Calculations on Ca2FeO4Rb2 in #12 with PBE+U yield a unit cell dimension a of 11.91 Å, a unit cell dimension b of 5.972 Å, a unit-cell parameter c of 9.599 Å and a β (conventional cell) of 100.9 °.
With DFT-PBE, we obtain for Hf3Sc in #194 (uniaxial strain ε = -1.6% along [0001]) a unit cell dimension a of 6.463 Å, a unit-cell parameter c of 4.965 Å, a mass density of 10.73 g/cm³, a mean nearest-neighbor separation of 3.105 Å, a minimum distance from Sc to its nearest neighbors of 3.106 Å and a longest Sc bond length in the first coordination shell of 3.232 Å.